Calculated properties

a-InGaZnO (In:Ga:Zn = 1:3:6), O atom (neighbours Ga at 1.88 Å (which has 4 O), Zn at 1.98 Å (4 O), Zn at 2.10 Å (4 O), In at 2.25 Å (5 O)), defect-free, quenched sample 2
functional: r2SCAN ΔSCF
remark: not checked against measurements; a learned potential made the glass
oxygen 1s core-level binding energy minus its mean value in the film without defects: 0.46 eV

gas-phase dissociation AlH(OMe)2 → Al(OMe)2 + H
functional: CCSD(T)//ωB97X-D3(BJ)
remark: not checked against measurements
bond cleavage energy at 0 K: 3.68 eV

trigonal Ni2Al3 (02-21) surface (No. 164), outer planes as cut: Ni/Ni/Al/Al2 at depths of 0.0/0.1/0.8/0.9 Å, axes: 4.0 × 4.0 × 4.9 Å
functional: rev-vdW-DF2
remark: not checked against measurements
work function Φ: 4.6 eV

BF3* on Rh(211)
functional: r2SCAN+rVV10//rev-vdW-DF2
remark: the same calculation in rev-vdW-DF2 missed its lab check on binding energies; the slab's lower magnetic state isn't used
G_ads (harmonic), 10 Pa, 200 °C: 0.64 eV
G_ads (harmonic), 10 Pa, 300 °C: 0.84 eV
G_ads (harmonic), 10 Pa, 400 °C: 1.04 eV

wet-etch step in which aqueous H2O2 breaks the Mo-O bond of the MoO3 cluster model MoO2(OH)-OMoO2OH while keeping its own O-O bond, 3 further explicit waters, etchant at 1 mol/L, a path on which the metal first binds the new group
functional: ωB97M-V/SMD//B3LYP-D4
remark: this method missed its lab check; the change with temperature is unreliable; the metal has fewer neighbors than in many solids, so may react far more easily than its film; the metal may hold too few waters; ωB97M-V's barriers on metals are below measured ones; forms with a further bridge, which can be much lower, were left out
largest free energy barrier at 80 °C measured from the reactants or any preceding minimum: 67.2 kJ/mol
log10 of the Eyring rate constant per bond (s⁻¹) at 80 °C and 1 M etchant: 2.9

WSi2 (I4/mmm), La on W's site
functional: RPBE on r2SCAN geometries
remark: not checked against measurements; may not be converged with the cell's size
heat of solution of lanthanum (references: bulk La and bulk W): 5.58 eV

aqueous-phase Si–N bond breaking by H2SO4 in silicon nitride modeled by the Si(NH2)3-NHSiH3 cluster, 3 further explicit waters, etchant at 1 mol/L, its parts already together, associative path
functional: ωB97M-V/C-PCM//B3LYP-D4
remark: this method missed its lab check; probably overstates the barrier, as another protonated group would leave first; ωB97M-V's Si-N barriers are far below those from measured etch rates
largest free energy barrier at 25 °C measured from the reactants or any preceding minimum: 60.7 kJ/mol
per-bond log10 TST rate (rate in s⁻¹) for 1 M preassociated etchant at T = 25 °C: 2.2

a shorted capacitor of polar (Pca21) Hf0.5Zr0.5O2 (001) between Mo(110) electrodes, 8 cation planes thick, ordered alloy, at -1% biaxial strain, bcc Mo strained to fit the film, abrupt single-domain model, polarization counted from cubic fluorite
functional: TASK on r2SCAN+rVV10 geometries
remark: not checked against measurements
E_⊥ in the film (normal to the film plane, negative if opposing P): 0.0 MV/cm

Ga-doped wurtzite Al0.83Sc0.17N with Ga on 33.3% of cation sites, stress-free, one quasi-random Al24Ga16Sc8N48 cell, uniform polarization reversal through the layered hexagonal structure
functional: r²SCAN
P_s = ΔP/2 along the c axis: 125.6 μC/cm2

Ge-O bond cleavage in GeH3-OH by HF2⁻ in aqueous solution, 3 further explicit waters, etchant at 1 mol/L, associative path
functional: B3LYP-D4/C-PCM
remark: this method missed its lab check; rough, as its top isn't a saddle
Gibbs energy change at 25 °C on going from the structure at the foot of the ωB97M-V barrier to the one at its top: 54.5 kJ/mol

orthorhombic Si2CN4 (No. 41), B_N center, on the 8b site with 1 C neighbours at a mean 1.21 Å
functional: HSE
remark: the host's gap may be too narrow
(2+/+) level relative to the valence band maximum: 1.37 eV
(2+/+) level's depth below the conduction band minimum: 4.44 eV
(+/0) level relative to the valence band maximum: 3.06 eV
donor ionization energy (+/0): 2.75 eV
acceptor ionization energy (0/-): 3.71 eV
(0/-) level's depth below the conduction band minimum: 2.11 eV

Si(100)-(2×1), with one H on each dimer atom, etch step H2O2(g) → H2O (near the surface, with no covalent bond to it) + O (on its neighbour Si and the site's own Si), with the surface's Si-Si (the named bond) parted (the first reaction of H2O2 near the Si-Si back bond of (*Si)2SiF2; once the site has reacted with 1 HF), 1.18 nm² cell
functional: r2SCAN+rVV10
zero-point correction to the activation barrier from the adsorbed state: -0.05 eV
zero-point energy correction to the transition-state energy, relative to the separated reactants: -0.01 eV
ZPE correction to the adsorption energy before reaction: 0.04 eV
change in zero-point energy from the separated reactants to the product: 0.04 eV

a-InGaZnO (In:Ga:Zn = 4:1:1), O atom (bonded to 3 In and 1 Zn; 2.88 Å from the defect) at interstitial H (charge +1; as a hydroxyl; nearest metals Zn at 2.2 Å, Zn at 2.3 Å, In at 2.7 Å, In at 2.7 Å and In at 2.8 Å)
functional: r²SCAN
remark: not checked against measurements; a learned potential made the glass; includes a lasting rearrangement of the glass; without the cell's charged background, about 0.2 eV higher per unit of positive charge; with the core hole its sign may differ
initial-state O 1s core-level binding energy shift relative to the O average in the defect-free film: 0.18 eV
O 1s binding energy shift without final-state effects, relative to the same atom in the absence of the defect: -0.10 eV

gas-phase dissociative electron attachment e⁻ + InMe2Br → InMe2⁻ + Br
functional: r2SCAN-D4//ωB97X-D3(BJ)
remark: not checked against measurements
thermochemical threshold E_th(0 K): 2.63 eV

monoclinic ZrO2 (No. 14), Fe_Zr center, charge -1, spin 5/2, about C1 symmetry, nucleus: Zr with 7 O at 2.03 to 2.31 Å, 3.83 Å from the atom with the most spin
functional: r2SCAN on HSE06 geometries
remark: hardly checked against measurements for such a metal; the isotropic part lacks core polarization; in a test radical the isotropic part was over 25% off the all-electron value
anisotropic component (A∥ − A_iso)/2 of the ⁹¹Zr hyperfine tensor: -0.46 MHz

free-standing wurtzite (P6_3mc) ZnO(11-20) slab with 10 cation layers, with 1 H2O taken up on each face per 29 Å² cell
functional: LDA on r2SCAN+rVV10 geometries
remark: the same calculation in r2SCAN+rVV10 missed its lab check
specific surface energy (mean of both faces, relative to the crystal and free H2O at 0 K): 0.3 J/m^2
energy of adsorption on the initially bare film, per H2O (negative when energetically favoured): -1.660 eV

H2O2 on hydroxylated anatase TiO2(001) with 4.7 terminal OH per nm², coverage 0.78 per nm², intact
functional: rev-vdW-DF2//r2SCAN+rVV10
remark: not checked against measurements; the real surface's reconstruction is left out
adsorption energy, negative when adsorption is favourable: -0.61 eV

a-InGaZnO (In:Ga:Zn = 1:2:1), O atom (neighbours Ga at 1.86 Å (which has 5 O), Zn at 1.88 Å (4 O), In at 2.20 Å (5 O); 3.08 Å from the defect) at an O vacancy (charge 0; the missing O was bonded to 3 In; nearest metals In at 1.8 Å, In at 2.0 Å, In at 2.6 Å, Ga at 3.4 Å and Ga at 4.0 Å)
functional: LAK with a full core hole on r2SCAN geometries
remark: such values missed their lab check; a learned potential made the glass; includes a lasting rearrangement of the glass
shift in the O K-edge absorption threshold with respect to the same atom without the defect: -0.35 eV
shift of the intensity-weighted mean energy of the O K-edge absorption vs. the same atom with the defect absent: 0.05 eV

SiI3N(CH3)2(ads) on Si-terminated MoSi2(112), tetragonal phase
functional: rev-vdW-DF2
remark: this method missed its lab check
surface binding energy of the adsorbate, E_b (negative if bound): -1.19 eV
formation energy with respect to gaseous CH4, NH3, SiH4, HI and H2: -1.85 eV

a-SiO2 (4.1 OH/nm²), reaction iPrOH → OiPr* + H* (by O-H scission, opening one of the surface's Si-O bonds; iPrOH = isopropanol), 1.45 nm² cell
functional: ωB97M-V//r2SCAN+rVV10 with a CCSD(T) cluster correction
remark: not checked against measurements; one patch of a glass that a learned potential made; the slab has a lower form
ΔE, separated reactants → adsorbed products: -0.83 eV

gas-phase reaction SiCl(CH3)3 + Si(OCH3)(OSiH3)3 → Si(CH3)3(OSi(OSiH3)3) + CH3Cl, second reactant: a molecular model of a methoxy group; surface modeled: silica
functional: ωB97X-D3(BJ)
length of the new silicon–oxygen bond in the first reaction product: 1.66 angstrom
Mayer bond order of the first product's new silicon–oxygen bond: 1.03
Hirshfeld partial charge on Si at the reaction center of the first product: 0.46 e
C-Cl distance (new bond, second product): 1.77 angstrom
Mayer bond order of the new C-Cl bond in the second product: 0.97
Hirshfeld charge on C in the second product: -0.08 e

a-InGaZnO4 at a low density of 5.24 g/cm³, O atom (bonded to 1 In, 1 Ga and 1 Zn; 2.72 Å from the defect) at interstitial H (charge +1; as a hydroxyl; nearest metals Ga at 2.4 Å, Zn at 2.4 Å, In at 3.1 Å, Ga at 3.3 Å and Ga at 3.3 Å)
functional: r²SCAN
remark: not checked against measurements; a learned potential made the glass; without the cell's charged background, about 0.2 eV higher per unit of positive charge; with the core hole its sign may differ
initial-state O 1s core-level binding energy shift relative to the O average in the defect-free film: -0.23 eV
O 1s binding energy shift without final-state effects, relative to the same atom in the absence of the defect: 0.26 eV

a Si vacancy near the interface of SiO2 on Si(110), 4.7 Å into the Si from interface 1, at a site bonded to 4 Si
functional: HSE
remark: one site in one model
net spin magnetic moment in charge state 0: 0.00 Bohr magnetons
shortest Si-Si distance across the vacancy in charge state 0: 2.81 angstrom

free pair of neutral iron and nickel atoms, lowest electronic state found, relative to the separate atoms
functional: scalar-relativistic Hartree-Fock
remark: not checked against measurements
two-body interaction energy at 0.6 Å separation: 594.4 eV
two-body interaction energy at 0.7 Å separation: 329.5 eV
two-body interaction energy at 0.8 Å separation: 194.0 eV
two-body interaction energy at 0.9 Å separation: 118.9 eV
two-body interaction energy at 1 Å separation: 75.36 eV
two-body interaction energy at 1.1 Å separation: 49.62 eV